Calculations on CuPd$_3$Ni$_4$ intermetallic (R$\bar{3}$m, no. 166) with EAM (force field) yield an elastic Debye temperature θ$_D$ of 312.3 K. With DFT-PBEsol, we obtain for Al$_2$BGaSb$_4$ (R3m, no. 160) an elastic Debye temperature θ$_D$ of 288.5 K. Calculations on MgS$_2$SeZn$_2$ (P3m1, no. 156) with DFT-PBEsol yield an elastic Debye temperature θ$_D$ of 308.9 K. With SevenNet-0 (machine-learned potential), we obtain for vanadium thallium fluoride (VTlF$_3$) (Pm$\bar{3}$m, no. 221) an elastic Debye temperature θ$_D$ of 232.1 K.